Compound & Space group & Functional & Incompressibility [GPa] \\
\hline
BiSbSeTe₂ & Cm & PET-OMat-S+D3(BJ) (machine-learned potential) & 37 \\